Simulation summary

We ran PET-MAD-S 1.6 (machine-learned potential) on monoclinic Cs2KLa3Se6 (C2/m) and found that its bulk modulus is 35 GPa.